First-principles data

crystal & space group & system & method & remark & smallest-magnitude principal value of the ⁴³Ca hyperfine tensor [MHz] & ⁴³Ca hyperfine tensor eigenvalue of intermediate absolute value [MHz] & principal ⁴³Ca hyperfine coupling largest in magnitude [MHz] \\
\hline
monoclinic ZrO2 & P2_1/c & silicon substitutional on zirconium adjacent to a calcium substitutional on zirconium, charge -1, spin 1/2, about C1 symmetry, nucleus: Ca with 7 O at 2.19 to 2.61 Å, part of the defect, 4.69 Å from the atom with the most spin & HSE06 & this charge is never the stable one; the isotropic part lacks core polarization & -0.57 & -0.59 & -2.29 \\